| Formula | Case | Functional | Remark | Result |
|---|---|---|---|---|
| 4H-SiC (space group P6₃mc) with 1.56% of the Si atoms replaced by As (7.6×10²⁰ cm⁻³) | periodic neutral impurity centers of 3m symmetry, pseudo-cubic site with a first shell of 4 C, pristine r2SCAN lattice vectors, non-SOC calculation | TASK on r²SCAN geometries | the same calculation in HSE06 missed its lab check; another form is close in energy, and other methods may prefer it | calculated change in the band gap (undoped host with as many electrons in jellium) -0.020 eV; optical effective mass (undoped host with as many electrons in jellium) 0.407 m_e; unscreened plasma energy (undoped host with as many electrons in jellium) 1.60 eV |
| InGaZnO4 (R3m) with Nb on 25% of the Zn sites (3.1×10²¹ cm⁻³) | crystal with Ga and Zn in separate layers, periodic array of neutral dopants, at the undoped r2SCAN lattice, no spin-orbit coupling | r2SCAN meta-GGA | the same calculation in HSE06 missed its lab check | calculated change in the band gap (undoped host with as many electrons in jellium) -0.003 eV; rise of the absorption edge (undoped host with as many electrons in jellium) 1.999 eV; optical effective mass (undoped host with as many electrons in jellium) 0.656 m_e; unscreened plasma energy (undoped host with as many electrons in jellium) 2.54 eV |
| InGaZnO4 (space group R3m) doped with 1.4×10²¹ cm⁻³ Zr on 11.1% of the Zn sites | layered Ga/Zn ordering, periodically repeated neutral impurities, r2SCAN lattice of the pure host crystal, spin-orbit coupling not included | HSE06 on r²SCAN geometries | this method missed its lab check | calculated change in the band gap (undoped host with as many electrons in jellium) -0.200 eV; rise of the absorption edge (undoped host with as many electrons in jellium) 1.808 eV; optical effective mass (undoped host with as many electrons in jellium) 0.593 m_e; unscreened plasma energy (undoped host with as many electrons in jellium) 2.52 eV |
| Zn-site-doped ZnO (P63mc, [Hf]/([Hf]+[Zn]) = 2.78%, N_Hf = 1.2×10²¹ cm⁻³) | periodically repeated neutral dopants, lattice constants fixed at the undoped r2SCAN values, no SOC | TASK on r²SCAN geometries | the same calculation in HSE06 missed its lab check | calculated change in the band gap (undoped host with as many electrons in jellium) -0.130 eV; rise of the absorption edge (undoped host with as many electrons in jellium) 1.732 eV; optical effective mass (undoped host with as many electrons in jellium) 0.540 m_e; unscreened plasma energy (undoped host with as many electrons in jellium) 2.45 eV |
| InAs (F-43m) with Si on 6.25% of the In sites (1.1×10²¹ cm⁻³) | periodic array of neutral dopants, at the undoped r2SCAN+rVV10 lattice, no spin-orbit coupling | HSE06 on r²SCAN geometries | this method missed its lab check | calculated change in the band gap (undoped host with as many electrons in jellium) -0.055 eV |
| Si (Fd-3m) doped with 0.463 at.% substitutional B (2.3×10²⁰ cm⁻³) | periodically repeated neutral dopants, lattice constants fixed at the undoped r2SCAN values, no SOC | TASK on r²SCAN geometries | the same calculation in HSE06 missed its lab check | calculated change in the band gap (undoped host with as many holes in jellium) 0.005 eV; optical effective mass (undoped host with as many holes in jellium) 0.305 m_e; unscreened plasma energy (undoped host with as many holes in jellium) 1.02 eV |
| 3C-SiC (F-43m) with Sb on 3.7% of the C sites (1.8×10²¹ cm⁻³) | periodic array of neutral dopants, at the undoped r2SCAN lattice, no spin-orbit coupling | LAK on r²SCAN geometries | the same calculation in HSE06 missed its lab check | calculated change in the band gap (undoped host with as many electrons in jellium) -0.060 eV; optical effective mass (undoped host with as many electrons in jellium) 0.385 m_e; unscreened plasma energy (undoped host with as many electrons in jellium) 2.53 eV |
| cubic SiC (3C, F-43m) with 6.25% of the carbon atoms replaced by tellurium (3.0×10²¹ cm⁻³) | periodically repeated neutral dopants, lattice constants fixed at the undoped r2SCAN values, no SOC | r2SCAN meta-GGA | the same calculation in HSE06 missed its lab check | calculated change in the band gap (undoped host with as many electrons in jellium) -0.056 eV; optical effective mass (undoped host with as many electrons in jellium) 0.461 m_e; unscreened plasma energy (undoped host with as many electrons in jellium) 4.25 eV |
| β-Ga2O3 (space group C2/m) doped with 1.6×10²¹ cm⁻³ Si (4.17% substitution on the Ga sublattice) | periodically repeated neutral dopants, site with 4 O neighbors and point symmetry m, r2SCAN lattice constants of the pristine host, no SOC | TASK on r²SCAN geometries | the same calculation in HSE06 missed its lab check | calculated change in the band gap (undoped host with as many electrons in jellium) -0.056 eV; rise of the absorption edge (undoped host with as many electrons in jellium) 1.247 eV; optical effective mass (undoped host with as many electrons in jellium) 0.490 m_e; unscreened plasma energy (undoped host with as many electrons in jellium) 2.11 eV |
| antimony-doped SiGe (F-43m) with a dopant concentration of 2.2×10²⁰ atoms/cm³ (0.926% of the silicon replaced) | chemically ordered alloy, periodic neutral impurities, r2SCAN lattice of the undoped host, spin-orbit coupling neglected | LAK on r²SCAN geometries | the same calculation in HSE06 missed its lab check | calculated change in the band gap (undoped host with as many electrons in jellium) -0.001 eV; optical effective mass (undoped host with as many electrons in jellium) 0.319 m_e; unscreened plasma energy (undoped host with as many electrons in jellium) 0.968 eV |
| 3C-SiC (F-43m) with Al on 0.926% of the Si sites (4.5×10²⁰ cm⁻³) | periodic array of neutral dopants, at the undoped r2SCAN lattice, no spin-orbit coupling | TASK on r²SCAN geometries | the same calculation in HSE06 missed its lab check | calculated change in the band gap (undoped host with as many holes in jellium) 0.012 eV; optical effective mass (undoped host with as many holes in jellium) 0.650 m_e; unscreened plasma energy (undoped host with as many holes in jellium) 0.975 eV |
| carbon-doped InP (F-43m) with a dopant concentration of 7.3×10²⁰ atoms/cm³ (3.7% of the phosphorus replaced) | non-SOC calculation, ordered array of charge-neutral dopants, undoped r2SCAN+rVV10 cell parameters | HSE06 on r²SCAN geometries | this method missed its lab check | calculated change in the band gap (undoped host with as many holes in jellium) -0.012 eV; rise of the absorption edge (undoped host with as many holes in jellium) 0.377 eV; optical effective mass (undoped host with as many holes in jellium) 0.496 m_e; unscreened plasma energy (undoped host with as many holes in jellium) 1.42 eV |
| Si3Ge (P-4m2) doped with indium to 2.5×10²⁰ cm⁻³ (0.694% of the silicon sites) | ordered alloy, periodic array of neutral dopants, site beside 2 Si and 2 Ge, at the undoped r2SCAN lattice, site symmetry mm2, no spin-orbit coupling | r2SCAN meta-GGA | the same calculation in HSE06 missed its lab check; another form is close in energy, and other methods may prefer it | calculated change in the band gap (undoped host with as many holes in jellium) 0.005 eV; optical effective mass (undoped host with as many holes in jellium) 0.317 m_e; unscreened plasma energy (undoped host with as many holes in jellium) 1.04 eV |
| Si (Fd-3m) with Ga on 1.56% of the Si sites (7.7×10²⁰ cm⁻³) | periodic array of neutral dopants, at the undoped r2SCAN lattice, no spin-orbit coupling | TASK on r²SCAN geometries | the same calculation in HSE06 missed its lab check | calculated change in the band gap (undoped host with as many holes in jellium) 0.017 eV; optical effective mass (undoped host with as many holes in jellium) 0.333 m_e; unscreened plasma energy (undoped host with as many holes in jellium) 1.79 eV |
| cubic SiC (3C, F-43m) with 6.25% of the carbon atoms replaced by boron (3.0×10²¹ cm⁻³) | periodically repeated neutral dopants, lattice constants fixed at the undoped r2SCAN values, no SOC | TASK on r²SCAN geometries | the same calculation in HSE06 missed its lab check | calculated change in the band gap (undoped host with as many holes in jellium) 0.082 eV; optical effective mass (undoped host with as many holes in jellium) 0.704 m_e; unscreened plasma energy (undoped host with as many holes in jellium) 2.43 eV |
| Ta-substituted 2H-MoTe2 (P63/mmc, 3.12% of Mo replaced, N_Ta = 4.1×10²⁰ cm⁻³) | layered crystal in bulk form, neutral dopant superlattice, r2SCAN+rVV10 cell parameters of the undoped host, SOC excluded | r²SCAN on r²SCAN+rVV10 geometries | the same calculation in HSE06 missed its lab check | calculated change in the band gap (undoped host with as many holes in jellium) 0.004 eV |
| Zn-site-doped ZnO (P63mc, [Lu]/([Lu]+[Zn]) = 2.78%, N_Lu = 1.2×10²¹ cm⁻³) | periodically repeated neutral dopants, lattice constants fixed at the undoped r2SCAN values, no SOC | LAK on r²SCAN geometries | the same calculation in HSE06 missed its lab check | calculated change in the band gap (undoped host with as many electrons in jellium) -0.009 eV; rise of the absorption edge (undoped host with as many electrons in jellium) 1.313 eV; optical effective mass (undoped host with as many electrons in jellium) 0.469 m_e; unscreened plasma energy (undoped host with as many electrons in jellium) 1.86 eV |
| Si3Ge (P-4m2) with As on 2.08% of the Si sites (7.5×10²⁰ cm⁻³) | ordered alloy, periodic array of neutral dopants, site beside 2 Si and 2 Ge, at the undoped r2SCAN lattice, site symmetry mm2, no spin-orbit coupling | TASK on r²SCAN geometries | the same calculation in HSE06 missed its lab check; another form is close in energy, and other methods may prefer it | calculated change in the band gap (undoped host with as many electrons in jellium) -0.025 eV |
| Ge (Fd-3m) with In on 0.463% of the Ge sites (2.0×10²⁰ cm⁻³) | periodic array of neutral dopants, at the undoped r2SCAN lattice, no spin-orbit coupling, conduction band edge taken at L | r2SCAN meta-GGA | the same calculation in HSE06 missed its lab check; the band edge that is followed isn't the host's outermost in this method | calculated change in the band gap (undoped host with as many holes in jellium) 0.002 eV |
| zinc-doped GaAs (F-43m) with a dopant concentration of 6.9×10²⁰ atoms/cm³ (3.12% of the gallium replaced) | periodically repeated neutral dopants, lattice constants fixed at the undoped r2SCAN values, no SOC | r2SCAN meta-GGA | the same calculation in HSE06 missed its lab check | calculated change in the band gap (undoped host with as many holes in jellium) 0.006 eV; rise of the absorption edge (undoped host with as many holes in jellium) 0.422 eV; optical effective mass (undoped host with as many holes in jellium) 0.411 m_e; unscreened plasma energy (undoped host with as many holes in jellium) 1.52 eV |
| In2O3 (Ia-3) with Si on 3.12% of the In sites (9.5×10²⁰ cm⁻³) | periodic array of neutral dopants, site beside 6 O, at the undoped r2SCAN lattice, site symmetry -3, no spin-orbit coupling | LAK on r²SCAN geometries | the same calculation in HSE06 missed its lab check; another form is close in energy, and other methods may prefer it | calculated change in the band gap (undoped host with as many electrons in jellium) -0.006 eV; rise of the absorption edge (undoped host with as many electrons in jellium) 1.180 eV; optical effective mass (undoped host with as many electrons in jellium) 0.392 m_e; unscreened plasma energy (undoped host with as many electrons in jellium) 1.83 eV |
| InGaZnO4 (space group R3m) doped with 3.1×10²¹ cm⁻³ Hf on 25% of the Ga sites | layered Ga/Zn ordering, periodically repeated neutral impurities, r2SCAN lattice of the pure host crystal, spin-orbit coupling not included | HSE06 on r²SCAN geometries | this method missed its lab check | calculated change in the band gap (undoped host with as many electrons in jellium) -0.244 eV; rise of the absorption edge (undoped host with as many electrons in jellium) 1.878 eV; optical effective mass (undoped host with as many electrons in jellium) 0.610 m_e; unscreened plasma energy (undoped host with as many electrons in jellium) 2.63 eV |
| ZnO (P63mc) with Hf on 1.39% of the Zn sites (5.9×10²⁰ cm⁻³) | periodic array of neutral dopants, at the undoped r2SCAN lattice, no spin-orbit coupling | TASK on r²SCAN geometries | the same calculation in HSE06 missed its lab check | calculated change in the band gap (undoped host with as many electrons in jellium) -0.061 eV; rise of the absorption edge (undoped host with as many electrons in jellium) 1.230 eV; optical effective mass (undoped host with as many electrons in jellium) 0.458 m_e; unscreened plasma energy (undoped host with as many electrons in jellium) 1.88 eV |
| Cl-substituted 2H-WS2 (P63/mmc, 1.56% of S replaced, N_Cl = 5.7×10²⁰ cm⁻³) | layered crystal in bulk form, neutral dopant superlattice, r2SCAN+rVV10 cell parameters of the undoped host, SOC excluded | r²SCAN on r²SCAN+rVV10 geometries | the same calculation in HSE06 missed its lab check | calculated change in the band gap (undoped host with as many electrons in jellium) -0.002 eV |